Q: What does r2SCAN + T-matrix and Boltzmann transport give for P incorporated on the N sublattice in InN (indium nitride) (uncharged defects at 1E20/cm3, mean over crystal directions) (remark: this method missed its lab check)?
A: The lattice thermal conductivity at 300 K (with only the defect's mass change) is 115 W/(m K) and the lattice thermal conductivity at 300 K (with only the defect's force-constant change) is 72.0 W/(m K).

Task: estimate the PBEsol (partly with r2SCAN force constants) + T-matrix and Boltzmann transport result for Er incorporated on the Si sublattice in zinc-blende silicon carbide (-1 charge state, 1 × 10²⁰ defects per cm³, excluding phonon scattering by free carriers) (remark: the same calculation in r2SCAN missed its lab check on dopants that give free carriers; from a small supercell, whose images affect the defect strongly).
Answer: lattice thermal conductivity at 300 K (with only the defect's mass change) 171 W/(m K)